Simulation summary

HSE06 on r²SCAN geometries run on amorphous In-Ga-Zn oxide (In:Ga:Zn = 3:1:2), Zn atom (bonded to 4 O; 3.32 Å from the defect) at an O vacancy with one H 2.1 Å away (charge -1; as H on metal; the missing O was bonded to 3 In; the metals nearest to the vacant site are In at 1.8 Å, In at 2.1 Å, In at 2.5 Å, In at 3.7 Å and In at 3.7 Å) (remark: such values missed their lab check; a learned potential made the glass; the structure isn't a minimum in HSE06; it may ionize in a larger cell; metals trap two of the electrons, and in HSE06 such forms are almost never as stable as charge +1) finished: quadrupole coupling C_Q of ⁶⁷Zn = 25.2 MHz
r2SCAN meta-GGA run on V_Si near the interface of SiO2 on a strain-relaxed Si0.25Ge0.75(001) substrate, 1.0 Å into the Si0.25Ge0.75 from interface 1, at a site bonded to 1 Ge + 1 O + 2 Si (remark: one site in one model; a nearby site is lower; a lower state of another sort isn't counted; includes a wider rearrangement of the stack; its rebonding leaves an atom further out short of a bond; not converged with the cell's size; the same calculation in HSE06 missed its lab check) finished: effective correlation energy U (charge -1) = 0.39 eV
rev-vdW-DF2 run on β-Si3N4(0001) with 6.0 NH2 and 6.0 NH per nm², band of the twist of CH2 bonded to C and Ru (mixed with the rock of CH2 bonded to C and Ru; the higher in wavenumber of 2 such; one mode per cell) at the reacting site after the step Ru(dmbd)(CO)3 → Ru(dmbd)(CO)2* + CO (dmbd = 2,3-dimethylbutadiene), 1.5 nm² cell (remark: such values missed their lab check in r2SCAN+rVV10; the product may have lower forms) finished: harmonic wavenumber = 815 cm-1
HSE06+rVV10 on r²SCAN+rVV10 geometries run on isolated Ti adatom on free-standing 1H-phase monolayer MoS2 with one S vacancy in the top surface, strained biaxially by +4% (tensile) (remark: not checked against measurements) finished: barrier to pass through the sheet from where it lands (from above) = 2.47 eV, barrier to pass through the sheet from where it lands (from below) = 1.28 eV
r²SCAN ΔSCF on HSE06 geometries run on amorphous ZrO2 on an amorphous Al2O3 substrate, Zr atom (bonded to 6 O at 2.04 to 2.16 Å; 2.4 Å from the defect's centre; 2.8 Å into the amorphous ZrO2 from the interface) at an O vacancy (charge +2; 1.9 Å into the amorphous ZrO2 from the interface) in a stack (remark: atoms' shifts narrowly missed their lab check; one small model of the interface; includes a wider rearrangement of the stack; atoms move off their sites; the defect has rebonded away from its first site) finished: core-level Zr 3d binding-energy shift (relative to the same atom without the defect) = 0.44 eV
r²SCAN+rVV10 run on clean monoclinic WO3(001) surface, etch step HF(g) → F (on 1 W) + H (on 1 O) (HF splitting its H-F bond, starting over W and O), 1.08 nm^2 surface supercell finished: Bader charge of the reacting O atom at the transition state = -1.01 e
HSE06 on r²SCAN geometries run on a-GaZnO (Ga:Zn = 1:2), O atom (bonded to 2 Ga and 2 Zn at 1.89 to 2.15 Å), defect-free, melt-quenched sample 7 (remark: such values missed their lab check; a learned potential made the glass) finished: quadrupole coupling C_Q of ¹⁷O = 4.48 MHz
r2SCAN meta-GGA run on baddeleyite-type hafnium oxide, Sn-N pair (Sn(Hf)–N(O)), +1 charge state, on the oxygen site with 3 hafnium neighbors between 2.04 and 2.14 Å (remark: such values missed their lab check) finished: initial-state O 1s binding-energy shift from the perfect crystal (one atom 4.4 Å from the defect's centre) = 0.31 eV, initial-state O 1s binding-energy shift from the perfect crystal (one atom 4.9 Å from the defect's centre) = 0.39 eV
DFT (PBEsol) run on amorphous InGaZnO4 with 6.9 OH per nm², band of the symmetric W-O stretch of O bonded to Ga and W (mixed with the Ga-O stretch of O bonded to Ga and W; one mode per cell) at the reacting site after the step O-H* + O-WF5* → (O)2WF4* + HF (earlier: WF6 binds at O-H and loses F as HF), 1.2 nm² cell (remark: not checked against measurements; one small patch, and a learned potential made the glass; the product may have lower forms) finished: infrared intensity (per cell, field normal to the surface) = 43 km/mol
rev-vdW-DF2 run on the transition state for diffusion of N into the Mo(100) surface, the most weakly bound atom of an adsorbed layer of 5.0 N atoms/nm² (4 per cell), with the others left on the surface, between its most stable site up to 2.15 Å deep and that 2.15 to 4.3 Å deep finished: height of N above the clean surface's top atoms = -2.27 Å, distance from N to the nearest Mo = 1.93 Å, distance from N to the nearest other N of the layer = 4.56 Å, Bader charge of N = -1.32 e
HSE06 ΔSCF on r²SCAN geometries run on amorphous InGaZnO_x (In/Ga/Zn molar ratio 2/3/1), Ga atom (neighbours O at 1.81, 1.84, 1.87 and 1.89 Å; nearest metal Ga at 2.92 Å; 2.33 Å from the defect) at an O vacancy (charge +2; the missing O was bonded to 1 In, 2 Ga and 1 Zn; nearest metals Zn at 2.2 Å, Ga at 2.3 Å, Ga at 2.3 Å, In at 2.5 Å and Ga at 3.3 Å) (remark: not checked against measurements; a learned potential made the glass; includes a lasting rearrangement of the glass; without the cell's charged background, about 0.2 eV higher per unit of positive charge) finished: core-level Ga 2p binding-energy shift (relative to its element's mean in the defect-free film) = 0.88 eV
DD-PBE0 on HSE06 geometries run on bixbyite indium oxide in Ia-3, Si-Mg pair (Si(In)–Mg(In)), charge +1, spin 1/2, on the In site with 6 O at a mean 2.18 Å and the In site with 6 O at a mean 2.19 Å, about C1 symmetry, nucleus: In with 6 O at 2.13 to 2.23 Å, 4.76 Å from the atom with the most spin (remark: a lower, rearranged state exists; the isotropic part lacks core polarization) finished: isotropic ¹¹⁵In hyperfine coupling a = -14.7 MHz, axial ¹¹⁵In hyperfine coupling b (A∥ = a + 2b) = 1.27 MHz
HSE06 hybrid DFT run on wurtzite zinc oxide in P63mc, vacancy-Ag pair (Vac(O)–Ag(Zn)), charge +2, spin 1/2, about Cs symmetry, nucleus: Ag with 3 O at 2.04 to 2.13 Å, part of the defect and with the most spin (remark: transition-metal guests' couplings missed their lab check; the orbital term is left out, and may be large) finished: isotropic ¹⁰⁷Ag hyperfine coupling a = 92.5 MHz, axial ¹⁰⁷Ag hyperfine coupling b (A∥ = a + 2b) = 27.2 MHz
harmonic transition-state theory on rev-vdW-DF2 run on reaction Ru(dmbd)(CO)3* → Ru(CH3C(CH2)C(CH2)CH2)(CO)3* + H* on Al-terminated RuAl(100) precovered with 22.3 Ru per nm², 1.61 nm² cell, dmbd: 2,3-dimethylbutadiene (remark: this method missed its lab check on clean surfaces' barriers; the search may have missed a lower arrangement of the layer; may be too fast, as any rise to the separated fragments isn't counted) finished: log10 of the reaction probability per collision from the gas (300 °C) = 0.0
r2SCAN meta-GGA run on SiC in P63mc, interstitial F at the C core of the basal 30° Shockley partial, 4H polytype, Burgers vector 1/3⟨1-100⟩, line along ⟨11-20⟩, glide plane (0001), core structure: glide set, with its core atoms paired along the line, one defect per 12.3 Å of line (remark: this method missed its lab check in Si) finished: binding energy to the dislocation (positive if they attract, Fermi level 0.44 eV above the valence band) = 3.54 eV, binding energy to the dislocation (positive if they attract, Fermi level 1.85 eV above the valence band) = 3.63 eV
r2SCAN meta-GGA run on a-InZnO (In:Zn = 2:1), O atom (bonded to 1 In and 3 Zn; 2.98 Å from the defect) at an O vacancy holding one H (charge +1; as H on metal; the missing O was bonded to 1 In and 2 Zn; nearest metals Zn at 1.9 Å, In at 1.9 Å, Zn at 2.4 Å, In at 3.4 Å and In at 3.5 Å) (remark: such values missed their lab check; a learned potential made the glass) finished: quadrupole coupling C_Q of ¹⁷O = -3.01 MHz, field-gradient asymmetry η = 0.18
r²SCAN+rVV10 run on bare a-Al2O3 surface, surface Al atom (bonded to 4 O, and to Cl of the adsorbate; 1.0 Å below the adsorbate-free surface's top heavy atom) beside reacted BCl3 (split into BCl2 (on Al and O) and Cl (on Al)), adsorbed at an areal density of 0.90/nm² (remark: one small patch, and a learned potential made the glass; other products may be lower) finished: shortest bond length Al-O = 1.81 Å, longest bond length Al-O = 1.93 Å, bond length Al-Cl (to the adsorbate) = 2.19 Å
r2SCAN meta-GGA run on cubic yttrium oxide in Ia-3, O-Al pair (O(i)–Al(Y)), charge state 0, C1 symmetry finished: bond length O-O (at the defect) = 1.487 Å, mean distance from Al to 2 O neighbours (for the defect's Al) = 1.859 Å, net spin moment = 0 μB
binary-encounter-Bethe (BEB) theory on Hartree-Fock orbitals with an ωB97M-V threshold run on gaseous FeCl2, name: iron dichloride (remark: not checked against measurements) finished: total electron-impact ionization cross section at 12 eV = 0.0229 Å², total electron-impact ionization cross section at 15 eV = 1.17 Å²
optB88-vdW//rev-vdW-DF2 run on the reaction Ni(CH2CHCH2)(Cp)* → Ni(CH2CHCH2)* + (Cp)* on Ni-terminated δ-Ni2Si(100) (axes b < a < c) precovered with 13.4 Si per nm², 1.05 nm² cell (remark: the same calculation in rev-vdW-DF2 missed its lab check on clean surfaces' barriers; the surface itself rearranges; DFT didn't follow the whole path) finished: activation barrier from the adsorbed reactant = 0.51 eV
r2SCAN meta-GGA run on amorphous In-Ga-Zn oxide (In:Ga:Zn = 4:1:1), O atom (bonded to 5 In; 3.00 Å from the defect) at an O vacancy (charge 0; the missing O was bonded to 3 In and 2 Zn; nearest metals In at 1.5 Å, In at 2.3 Å, In at 2.4 Å, Zn at 2.4 Å and Zn at 2.5 Å) (remark: not checked against measurements; a learned potential made the glass; with the core hole its sign may differ) finished: initial-state O 1s binding-energy shift (relative to its element's mean in the defect-free film) = 0.13 eV, initial-state O 1s binding-energy shift (relative to the same atom without the defect) = -0.01 eV
r²SCAN+rVV10 run on free-standing monolayer h-BN with a six-atom hole (one ring), sheet supercell with 66 atoms finished: computed gap between the filled and empty levels at Γ = 3.07 eV
r²SCAN+rVV10 run on bare Rh(111) facet, reaction Cl* + SiMe3* → SiMe3Cl (ligand's removal by a reducing agent's fragment; following SiMe3Cl → SiMe3* + Cl*; the grafted Si is bonded to one Rh of the surface), periodic surface cell, 0.99 nm² (remark: r2SCAN+rVV10's magnetism here may be an artefact) finished: Bader charge of the reacting Si atom at the transition state = 2.64 e, Bader charge of the reacting Cl atom at the transition state = -0.57 e
HISS run on zinc-blende gallium arsenide, H-N pair (H(i)–N(As)), spin magnetic moments of 0 and 1 μB in charge states +1 and 0, respectively (remark: such barriers missed their lab check, and real ones can be far lower) finished: Marcus capture barrier (electron capture at charge +1) = 0.00 eV, classical capture barrier from the configuration-coordinate curves (hole capture at charge 0) = 0.37 eV, Marcus capture barrier (hole capture at charge 0) = 0.32 eV
r2SCAN meta-GGA run on intergranular diffusion of Ru along the Σ5 (001) twist grain boundary of fcc Ir (remark: this method missed its lab check; not relaxed in its magnetic state) finished: activation energy in the easiest direction minus the bulk's = -1.68 eV, activation energy in the easiest direction minus the bulk's, plus the segregation energy = -1.73 eV
LAK ΔSCF on r²SCAN geometries run on a-InGaO (In:Ga = 1:1), O atom (neighbours Ga at 1.86 Å (which has 4 O), In at 2.19 Å (5 O), In at 2.21 Å (6 O), In at 2.45 Å (6 O); 2.72 Å from the defect) at interstitial H (charge -1; as H on metal; nearest metals In at 1.8 Å, In at 2.1 Å, In at 3.1 Å, Ga at 3.3 Å and Ga at 3.3 Å) (remark: not checked against measurements; a learned potential made the glass; usually not the lowest form at this charge; includes a lasting rearrangement of the glass; without the cell's charged background, about 0.2 eV higher per unit of positive charge) finished: core-level O 1s binding-energy shift (relative to its element's mean in the defect-free film) = -0.03 eV
detailed balance with unit sticking on RPBE//rev-vdW-DF2 run on AlH2(EtCp) adsorbed on Al-terminated NiAl(100) (remark: the same calculation in rev-vdW-DF2 missed its lab check on binding energies; an adsorbate's ring lies on the surface, and has nearly left its metal) finished: log10 of the desorption rate constant in s⁻¹ (200 °C) = 1.0, log10 of the desorption rate constant in s⁻¹ (300 °C) = 4.4, log10 of the desorption rate constant in s⁻¹ (400 °C) = 6.8
r2SCAN meta-GGA run on HfB2 in P6/mmm, AlB2-type structure, in shear on (0001) along [1-100], other stresses relaxed finished: volume change (at 1.4% shear strain) = 0.0 %, volume change (at 3.5% shear strain) = 0.2 %, volume change (at 7% shear strain) = 0.6 %, volume change (at 10.5% shear strain) = 1.3 %, volume change (at 14% shear strain) = 2.3 %, volume change (at 17.5% shear strain) = 3.5 %
HSE06-D3(BJ)//r²SCAN+rVV10 run on hydroxylated rutile SnO2(110) with 4.7 terminal OH and 4.7 μ-OH per nm², reaction O-H* + O-GaEt2* → (O)2GaEt* + C2H6 (later ligand exchange; following O-H* + GaEt3 → O-GaEt2* + C2H6; the grafted Ga is bonded to one O and one OH of the surface), periodic surface cell, 1.29 nm² (remark: not checked against measurements; other bonds change too; sensitive to the slab's thickness) finished: reaction energy (to the separated products) = 0.73 eV, reaction energy (to the adsorbed products, before desorption) = 0.59 eV, desorption energy of the gaseous product = 0.14 eV
optB88-vdW on rev-vdW-DF2 geometries run on m-ZrO2(-111) (hydroxylated, 4.5 bridging OH per nm²), ordered monolayer of the silanetriol C8H20O3Si (O-H* + R-Si(OH)3 → O-Si(OH)2R* + H2O, R = octyl), areal density 4.51 nm⁻², 2-molecule supercell (remark: not checked against measurements; the silanes aren't cross-linked; includes a rearrangement of the surface) finished: reaction energy per molecule (from the uncoated surface and the gas, negative if favourable) = -1.92 eV
HISS run on N-decorated V_O near the interface between Al2O3 and cation-terminated In0.5Ga0.5As(001), depth 0.1 Å in In0.5Ga0.5As from interface 1, upper cation-terminated In0.5Ga0.5As(001)/Al2O3 interface (remark: one site in one model; includes a wider rearrangement of the stack; not checked against measurements) finished: passivation reaction energy (negative if exothermic) exchanging atoms with N2 molecules (Fermi level at mid-gap of In0.5Ga0.5As) = 0.90 eV, passivation reaction energy (negative if exothermic) from NH3, releasing 3/2 H2 (Fermi level at mid-gap of In0.5Ga0.5As) = 2.13 eV
r²SCAN+rVV10//rev-vdW-DF2 run on the reaction RuCp2* → Ru(Cp)* + (Cp)* on Ru(10-15) precovered with 11.8 H per nm², 1.69 nm² cell (remark: the same calculation in rev-vdW-DF2 missed its lab check on clean surfaces' barriers; an adsorbate's ring lies on the surface, and has nearly left its metal) finished: activation barrier from the adsorbed reactant = 0.15 eV